With DFT-PBE, we obtain for WTiO4 (Cmmm, #65) ([100]–[010] shear strain: +2.4%) a density of states within about 0.2 eV of the Fermi energy of 0.628 states/eV per atom, a strain energy Es of 0.967 meV/atom and a shearing stress of 1.176 GPa. With DFT-r2SCAN, we obtain for InGaTe3 (C2/m) (remark: doubtful) a density of states within about 0.2 eV of the Fermi energy of 0.126 states/eV per atom. With PBE+D3(BJ), we obtain for RePtS4 (P2/m, #10) a density of states within about 0.2 eV of the Fermi energy of 0.529 states/eV per atom, a modulus of rigidity (Hill average) of 40.11 GPa and a Young's modulus E in the Hill approximation of 98.98 GPa. With revPBE, we obtain for TiAgAl2 (P4/mmm) a density of states within about 0.2 eV of the Fermi energy of 0.495 states/eV per atom and a Fermi-surface average of vF of 4.490 10⁵ m/s. Calculations on CsCl-type CoGa ([110] axis strained uniaxially by -3.6%) with DFT-PBE yield a density of states within about 0.2 eV of the Fermi energy of 0.550 states/eV per atom, a Fermi-surface average of vF of 3.246 10⁵ m/s, a strain energy Es of 6.036 meV/atom and a uniaxial normal stress (compression negative) of -4.760 GPa. Calculations on Rh3Si2 (P-3m1, #164) (under biaxial strain of -2% in the (0001) plane) with LAK yield a density of states within about 0.2 eV of the Fermi energy of 0.249 states/eV per atom, a strain energy Es of 9.594 meV/atom and a mean biaxial stress (tension positive) of -5.080 GPa. With DFT-PBEsol, we obtain for W2MoCo (Fm-3m, #225) (+1.6% axial strain along [111] at fixed cross-section) a density of states within about 0.2 eV of the Fermi energy of 1.019 states/eV per atom, a spin polarisation in the vicinity of the Fermi level of -16.89 %, a maximum spin magnetic moment on a single atom of 1.159 μ_B, a strain energy Es of 4.948 meV/atom and a uniaxial normal stress (compression negative) of 6.861 GPa. With RPBE, we obtain for SnCd2Se2Te (P-3m1) (on the lattice of SnGe2Se2Te) a density of states within about 0.2 eV of the Fermi energy of 0.125 states/eV per atom. Calculations on Ga4N3As (P3m1, #156) with SCAN (remark: doubtful) yield a density of states within about 0.2 eV of the Fermi energy of 0.088 states/eV per atom. Calculations on La2CrNiO6 (Fm-3m, #225) with DFT-PBEsol yield a density of states within about 0.2 eV of the Fermi energy of 0.638 states/eV per atom, a spin polarisation in the vicinity of the Fermi level of 99.98 % and a maximum spin magnetic moment on a single atom of 2.096 μ_B. With DFT (LDA), we obtain for L12 PdCu3 (Pm-3m) a density of states within about 0.2 eV of the Fermi energy of 0.353 states/eV per atom and a Fermi-surface average of vF of 6.652 10⁵ m/s. With LDA (VWN), we obtain for a sheet of WNbTe4 a density of states within about 0.2 eV of the Fermi energy of 0.718 states/eV per atom. With PBE+D3(BJ), we obtain for MoReS2Te2 (P3m1, #156) ([0001] axis strained uniaxially by +0.8%) a density of states within about 0.2 eV of the Fermi energy of 0.429 states/eV per atom, a strain energy Es of 0.247 meV/atom and a uniaxial normal stress (compression negative) of 0.522 GPa. With DFT-PBEsol, we obtain for ordered NiGe0.25Si0.75 (R3, #146) a density of states within about 0.2 eV of the Fermi energy of 0.348 states/eV per atom. Calculations on Ge2SiC (P3m1, #156) (ε_biax = +3% in the (0001) plane, all other strains zero) with DFT (LDA) (remark: doubtful) yield a density of states within about 0.2 eV of the Fermi energy of 0.135 states/eV per atom. With DFT-r2SCAN, we obtain for LiCo2Sn (Fm-3m, #225) a density of states within about 0.2 eV of the Fermi energy of 0.474 states/eV per atom, a Fermi-surface average of vF of 4.722 10⁵ m/s, a modulus of rigidity (Hill average) of 78.72 GPa, a Young's modulus E in the Hill approximation of 199.0 GPa, a C11 of 210.8 GPa and a C12 of 105.4 GPa. With DFT-PBEsol, we obtain for HfMoNbN3 (Imm2, #44) (pressure: 16 GPa) a density of states within about 0.2 eV of the Fermi energy of 0.384 states/eV per atom. Calculations on InBSb2 (P3m1) with DFT (LDA) yield a density of states within about 0.2 eV of the Fermi energy of 0.228 states/eV per atom and a Fermi-surface average of vF of 4.809 10⁵ m/s. Calculations on TaWSSe3 (P3m1) with optB88-vdW yield a density of states within about 0.2 eV of the Fermi energy of 0.438 states/eV per atom. Calculations on delta-tungsten mononitride (P-6m2, #187) (pressure: 8 GPa) with DFT-PBE yield a density of states within about 0.2 eV of the Fermi energy of 0.498 states/eV per atom and a Fermi-surface average of vF of 7.259 10⁵ m/s. With DFT-r2SCAN, we obtain for ReSeTe (P-6m2) a density of states within about 0.2 eV of the Fermi energy of 0.655 states/eV per atom, a spin polarisation in the vicinity of the Fermi level of 42.89 % and a maximum spin magnetic moment on a single atom of 0.819 μ_B. Calculations on CrVTe4 (P2/m, #10) with vdW-DF-cx yield a density of states within about 0.2 eV of the Fermi energy of 0.753 states/eV per atom, a spin polarisation in the vicinity of the Fermi level of 68.58 % and a maximum spin magnetic moment on a single atom of 2.727 μ_B. With DFT-PBEsol, we obtain for HfTaAlC (P-3m1, #164) a density of states within about 0.2 eV of the Fermi energy of 0.308 states/eV per atom. With DFT-PBEsol, we obtain for VTaC2 (R-3m, #166) ([0001] axis strained uniaxially by +0.75%) a density of states within about 0.2 eV of the Fermi energy of 0.399 states/eV per atom, a Fermi-surface average of vF of 4.991 10⁵ m/s, a strain energy Es of 0.709 meV/atom and a uniaxial normal stress (compression negative) of 3.648 GPa. With PW91, we obtain for PtNi3Cu2Al4 (P3m1) a density of states within about 0.2 eV of the Fermi energy of 0.510 states/eV per atom. With DFT-PBE, we obtain for hexagonal titanium diboride ([0001]–[1-100] shear strain: +2.25%) a density of states within about 0.2 eV of the Fermi energy of 0.131 states/eV per atom, a strain energy Es of 3.480 meV/atom and a shearing stress of 5.800 GPa. With DFT-PBEsol, we obtain for AgLi3 (P6_3/mmc, #194) (remark: doubtful) a density of states within about 0.2 eV of the Fermi energy of 0.388 states/eV per atom. Calculations on PdGeO2 (R-3m, #166) (ε_biax = +2.4% in the (0001) plane, all other strains zero) with vdW-DF-cx yield a density of states within about 0.2 eV of the Fermi energy of 0.616 states/eV per atom and a Fermi-surface average of vF of 2.581 10⁵ m/s. Calculations on BaAl4 (I4/mmm, #139) (pressure: 6 GPa) with DFT-r2SCAN yield a density of states within about 0.2 eV of the Fermi energy of 0.234 states/eV per atom. With rVV10, we obtain for SnSbCl (P3m1) (remark: doubtful) a density of states within about 0.2 eV of the Fermi energy of 0.278 states/eV per atom. Calculations on hcp iron (P6_3/mmc, #194) with DFT (LDA) yield a density of states within about 0.2 eV of the Fermi energy of 1.190 states/eV per atom and a Fermi-surface average of vF of 3.803 10⁵ m/s. With optB88-vdW, we obtain for ordered In0.5GaAl0.5Se3 (R3, #146) (-3% axial strain along [0001] at fixed cross-section) (remark: doubtful: the k-mesh, or the interpolation on it, may be too coarse) a density of states within about 0.2 eV of the Fermi energy of 0.020 states/eV per atom.